Simulation summary

With DFT (LDA), we obtain for a sheet of SnS2 a conduction band minimum below the vacuum level of 5.40 eV. With DFT (LDA), we obtain for SnSi₂Ge₃ (space group Imm2) (-1% uniaxial strain parallel to [010]) a computed electronic band gap of 0.23 eV.